{"compound": "PbRuO3 (lead ruthenium oxide)", "space_group": "Pm-3m", "system": "at a pressure of 5 GPa", "method": "PBE", "theoretical band gap [eV]": 0.00}
{"compound": "Sr3Ru2SnO9", "space_group": "Cmmm", "method": "MACE-MPA-0 (machine-learned potential)", "volume [Å3/atom]": 13.1}